LAK on r²SCAN geometries predicts that an O atom (bonded to 2 Ga and 2 Zn at 1.99 to 2.19 Å) in amorphous InGaZnO₄ generated with a cooling rate of 270 K/ps (non-defective cell, melt-quench realization 6) (remark: such values missed their lab check; a learned potential made the glass) has a NQCC C_Q for ¹⁷O of 2.29 MHz.
r2SCAN meta-GGA gives an O atom (bonded to 2 In and 2 Zn; 3.49 Å from the defect) at interstitial H (charge -1; as H on metal; nearest metals Zn at 1.7 Å, Zn at 1.8 Å, Ga at 2.2 Å, Zn at 2.9 Å and Zn at 3.1 Å) in amorphous indium gallium zinc oxide with an atomic ratio of In:Ga:Zn = 1:1:2 (remark: such values missed their lab check; a learned potential made the glass; usually not the lowest form at this charge; includes a lasting rearrangement of the glass; the sign means little, as η is near 1) a NQCC C_Q for ¹⁷O of 2.89 MHz and an EFG asymmetry parameter η of 0.96.